* c-elemental silicon, substitutional Mg (MgSi), lowest-energy configuration for each charge state: HSE06 (-/2-) CTL above the VBM 0.79 eV, dε(-1/-2)/dP, referenced to the VBM -3 meV/GPa, ∂(E_CBM − ε(-1/-2))/∂P -15 meV/GPa
* Ga,Ta co-doped antipolar orthorhombic Pbca ZrO2 with 3.12% Ga and 3.12% Ta on the cation sites, no applied stress, one SQS realization with cell contents Zr30GaTaO64: r2SCAN+rVV10 (remark: not checked against measurements) E − E_Pca2_1 -9.1 meV per formula unit
* N on O's site in amorphous InGaZnO4, at an O site originally bonded to Ga at 1.85 Å, Ga at 1.86 Å, Zn at 2.11 Å: HISS (remark: a learned potential made the glass; not checked against measurements, and a related check on crystals missed; a single hole may be bound too weakly; one site in one model) (0/-) CTL below the CBM 1.16 eV, (0/-) CTL above the VBM 2.11 eV
* In-Ga-O in the amorphous phase (In:Ga at. ratio 3:1), O atom (neighbours In at 2.13 Å (which has 6 O), In at 2.16 Å (6 O), In at 2.16 Å (6 O), In at 2.18 Å (6 O)), undefected host, quenched structure no. 1: LAK ΔSCF on r2SCAN geometries (remark: not checked against measurements; a learned potential made the glass) O 1s core-level shift (CLS) from the mean O binding energy in the pristine film 0.27 eV
* gaseous Ni(CO)2(PH3), name: dicarbonyl(phosphine)nickel: CCSD(T)//ωB97X-D3(BJ) (remark: not checked against measurements) EA_vert 0.34 eV, adiabatic electron affinity (EA_a) 0.57 eV, anion vertical detachment energy 0.63 eV
* CH3CCH* → CH3C* + CH* on Al-terminated Al3Ti(110): optB88-vdW//rev-vdW-DF2 (remark: the same calculation in rev-vdW-DF2 missed its lab check) reaction barrier measured from the adsorbed reactant 0.89 eV, transition-state energy relative to the gas-phase reactant -1.14 eV
* α-beryllium monoxide, H interstitial (H_i), net charge -1 e: r2SCAN (remark: such values missed their lab check, which had only other elements) initial-state contribution to the Be 1s XPS binding-energy shift from the pristine crystal, averaged over 3 atoms 1.4 Å from the defect centre -0.55 eV, initial-state contribution to the Be 1s XPS binding-energy shift from the pristine crystal, averaged over 3 atoms 2.3 Å from the defect centre -0.50 eV, initial-state contribution to the Be 1s XPS binding-energy shift from the pristine crystal, averaged over 4 atoms 3.2 Å from the defect centre -0.73 eV
* O2CH⁻ formation from Al(O2CH)2 by gas-phase DEA with loss of neutral Al(O2CH): B2GP-PLYP-D3(BJ)//ωB97X-D3(BJ) (remark: not checked against measurements) 0 K thermochemical limit for the reaction 0.42 eV
* 4H-carborundum in P63mc, hexagonal, O-on-C substitution neighboring an O-on-C substitution (OC–OC), 4H polytype, charge -1, spin 1/2, on the hexagonal site of C and the hexagonal site of C, about C1 symmetry, nucleus: O with 3 Si at 1.67 to 1.92 Å, part of the defect, 1.86 Å from the atom with the most spin: HSE06 ¹⁷O isotropic hyperfine coupling constant -8.79 MHz, anisotropic part b of the ¹⁷O hyperfine interaction (A∥ = a_iso + 2b) -4.15 MHz, electric quadrupole interaction constant eQV_zz/h of O-17 3.86 MHz, asymmetry parameter η 0.43, net spin within the atom's Voronoi cell 0.029 electrons, N_s↑ − N_s↓ in the atom's PAW sphere 0.001 electrons
* breaking of the Si-C bond in a cluster model of SiC or SiCO, SiF3-CH2SiH3, through acid hydrolysis with H3O⁺ in water, plus 3 explicit H2O, etchant conc. 1 M, proceeding associatively: ωB97M-V/C-PCM//B3LYP-D4 (remark: this method missed its lab check; probably too high, as the hydronium must stay beside the bond) activation free energy at 25 °C (largest rise from the reactants or any earlier minimum) 192.8 kJ/mol, log10(k_Eyring/s⁻¹) per bond at 25 °C with 1 mol/L etchant -21.0
* wurtzite GaN with Gd on 16.7% of the cation sites, (0001) film at -2% biaxial strain, one quasi-random Ga40Gd8N48 cell, single domain: r2SCAN+rVV10 (remark: not checked against measurements) piezoelectric modulus e33 0.76 C m⁻², piezoelectric modulus e31 -0.66 C m⁻², piezoelectric modulus e15 -0.50 C m⁻², effective piezoelectric stress coefficient e31,f of a clamped film -0.95 C m⁻²
* isolated Cu atom adsorbed on Ta(110) covered by two pseudomorphic Nb overlayers: r2SCAN+rVV10 (remark: this method missed its lab check on metal adatoms; the added element's arrangement is assumed) atomic adsorption energy with respect to the isolated atom (negative means binding) -3.759 eV
* h-BN-like AlN with 16.7% Yb substitution on the cation sublattice, layers constrained to be planar, no applied stress, one SQS realization with cell contents Al40Yb8N48: r2SCAN (remark: not checked against measurements) unit-cell parameter a 3.391 angstrom, cell parameter c 4.338 angstrom
* La2O3 (0001) facet (hexagonal phase, hydroxylated with OH, rearranged) after an areal HF uptake of 1.7 nm⁻², 1.20 nm² surface cell: r2SCAN+rVV10 (remark: a rebuilt layer, which a real surface needn't reach; from a provisional projection) average ICOHP(F–La) (added F bound to 4 La, one or more of which sit over 0.6 Å above it) -2.10 eV, avg. F-La ICOBI bond order (added F bonded to 4 La, ≥1 of them over 0.6 Å above it) 0.23
* gas-phase dissociative electron attachment e⁻ + InMe2Et → InMeEt + CH3⁻: ωB97M-V//ωB97X-D3(BJ) (remark: not checked against measurements) 0 K thermochemical limit for the reaction 2.66 eV
* gas-phase dissociative ionization e⁻ + InMe2(NCO) → InMe(NCO) + CH3⁺ + 2 e⁻: r2SCAN-D4//ωB97X-D3(BJ) (remark: not checked against measurements) 0 K thermochemical limit for the reaction 12.53 eV
* two-atom system of uncharged Zn and Rh in free space, state: lowest found, energy reference: free atoms: scalar-relativistic MP2 (remark: not checked against measurements) interatomic potential at 2.2 Å -1.366 eV
* bare tungsten(110), reaction [C4H10N]* + MoCl5 → Cl* + [C4H10N]MoCl4 at a full inhibitor layer of butylamine (bound by BuNH2 → C4H10N* + ½ H2; 6.1 per nm²), 1.48 nm² supercell, gas pressure 10 Pa: transition-state theory on optB88-vdW//r2SCAN+rVV10 (remark: not checked against measurements; each molecule is taken to wait as the bound ion; from a constrained structure, not a true saddle; the adsorbed precursor is ionized, so this holds only at about one per cell; the top may be a constrained point on the way into the layer; with estimated vibrations) activation energy of the reaction from the adsorbed state, from the local Arrhenius slope at 400 °C 2.03 eV, log k (base 10, k in s⁻¹) for the surface reaction from the adsorbed state at 400 °C -3.0
* atomic N/RuAl(110), clean surface, at an adsorbate coverage of 1.00 per square nanometre: vdW-DF2 (remark: the same calculation in r2SCAN+rVV10 missed its lab check) binding energy to the surface (negative if bound) -5.60 eV, adsorption energy per half N2 molecule consumed, free N2 as reference -0.48 eV
* bare molybdenum(110), bis(ethylbenzene)molybdenum adsorbed on a full inhibitor layer of butanal (bound by butanal → C4H7O* + ½ H2; 5.9 per nm²), less one molecule per cell,, 1.54 nm² supercell: transition-state theory on r2SCAN+rVV10 (remark: not checked against measurements; with estimated vibrations) Arrhenius activation energy E_a,des for desorption of the intact molecule, T = 250 °C 0.57 eV, log10(A_des / s⁻¹) for molecular desorption at 250 °C 18.4, log10 of the molecular desorption rate constant in s⁻¹ at 150 °C 11.6, log10 of the molecular desorption rate constant in s⁻¹ at 250 °C 13.0
* Ni4N in Pm-3m: optB88-vdW//rev-vdW-DF2 (remark: not checked against measurements) harmonic-phonon reaction free energy for formation from solid Ni and N2 gas (200 °C, 1 bar) 0.101 eV atom⁻¹, harmonic-phonon reaction free energy for formation from solid Ni and N2 gas (300 °C, 1 bar) 0.111 eV atom⁻¹, harmonic-phonon reaction free energy for formation from solid Ni and N2 gas (400 °C, 1 bar) 0.120 eV atom⁻¹
* the gas-phase dissociation ZnMe2(py) → ZnMe2 + pyridine, py: pyridine: r2SCAN-D4//ωB97X-D3(BJ) (remark: not checked against measurements) D_0 0.40 eV
* β-trisilicon tetranitride, O-on-N substitution neighboring an O interstitial (O_N–O_i), charge 0, spin 1/2, on the N site with 3 Si at a mean 1.73 Å, about Cs symmetry, nucleus: Si with 4 N at 1.71 to 1.77 Å, 2.92 Å from the atom with the most spin, mean of 2 alike: r2SCAN on HSE06 geometries (remark: the isotropic part lacks core polarization) ²⁹Si isotropic hyperfine coupling constant 9.34 MHz, ²⁹Si dipolar hyperfine coupling T (A∥ = a_iso + 2T) -0.84 MHz
* platinum dialuminide in Fm-3m, cubic, fluorite structure, uniaxial tension along [100], all other stress components relaxed: PBEsol (remark: the same calculation in r2SCAN missed its lab check; in r2SCAN an instability sets in before the peak) tensile σ_ideal (first true-stress peak) 38.2 GPa
* aqueous-phase [Au(S2O3)(H2O)]−, linear, singlet, ligand bound by 1 S; ligand, in any protonation state: thiosulfate: B3LYP-D4/C-PCM with no outer waters Au–S(ligand) distance 2.272 angstrom, Au–O(H2O) bond length 2.154 angstrom
* a-Al2O3 (7.2 OH/nm²), reaction O-H* + HfCpCl3 → O-Hf(C5H5)Cl2* + HCl (HfCpCl3 = trichloro(cyclopentadienyl)hafnium), 1.11 nm² supercell, gas pressure 10 Pa: transition-state theory on rev-vdW-DF2//r2SCAN+rVV10 (remark: this method missed its lab check on sticking probabilities; a higher saddle may lie on the way; a lower path may exist; includes a surface proton's move; one patch of a glass that a learned potential made; other bonds change too; the slab has a lower form; with estimated vibrations) activation energy of the reaction from the adsorbed state, from the local Arrhenius slope at 250 °C 0.68 eV, log k (base 10, k in s⁻¹) for the surface reaction from the adsorbed state at 250 °C 7.0
* RuO* → Ru* + O* on Ru(0001): rev-vdW-DF2 (remark: this method missed its lab check) reaction barrier measured from the adsorbed reactant 0.33 eV
* CHOH(ads) → HCO(ads) + H(ads) on TiN(100) with mixed N/Ti termination: r2SCAN+rVV10//rev-vdW-DF2 (remark: not checked against measurements) ΔE_rxn (species adsorbed separately) -0.12 eV
* polar orthorhombic (Pca21) ZrO2 with Gd on 12.5% of the cation sites and Nb on 12.5% of the cation sites, no applied stress, one SQS realization with cell contents Zr24Gd4Nb4O64: LDA (remark: not checked against measurements) unit-cell parameter a 5.229 angstrom, b-axis lattice constant 5.041 angstrom, cell parameter c 5.058 angstrom
* the gas-phase reaction AlH2Ph → AlH2 + Ph: r2SCAN-D4//PBE0-D3(BJ) (remark: not checked against measurements) bond dissociation enthalpy, ΔH_298 359.4 kJ/mol
* zinc telluride in F-43m, cubic, Co-on-Zn substitution (CoZn): r2SCAN+rVV10 cobalt Bader net charge at a total defect charge of 0 0.59 e, cobalt Bader net charge at a total defect charge of -1 0.35 e
* a 3-atom W cluster on monolayer 1T-SnS2, lowest form found, including any reaction with the surface: PBEsol (remark: the same calculation in r2SCAN+rVV10 missed its lab check; it reacts with the surface, and a lower structure may well be missing) average adatom–adatom binding energy per atom of the cluster, isolated-adatom reference (positive = attractive) 0.73 eV, E/atom above the bulk metal 0.83 eV, energy released per atom on forming the adsorbed cluster from free gas-phase atoms (positive if exothermic) 8.31 eV